Computed values

At the r2SCAN+D3(BJ) level, RbNaCdF6 (P312) (+1.5% shear strain between [11-20] and [0001]) shows a density of states within about 0.2 eV of the Fermi level of 1.218 states/eV per atom.
According to HSE06, MoCr₇ (I4/mmm) (remark: without LO-TO splitting) has a top optical phonon of 362 cm⁻¹.